| compound | case | theory | remark | electric quadrupole coupling constant C_Q of the O-17 nucleus [MHz] | EFG asymmetry parameter η |
|---|---|---|---|---|---|
| amorphous InGaZnO4 | O atom (bonded to 1 In, 1 Ga and 1 Zn; 3.96 Å from the defect) at interstitial H (charge -1; as H on metal; nearest metals Zn at 1.7 Å, Zn at 1.8 Å, Ga at 3.0 Å, Ga at 3.0 Å and Zn at 3.2 Å) | DFT-r2SCAN | such values missed their lab check; a learned potential made the glass; usually not the lowest form at this charge | 3.37 | 0.37 |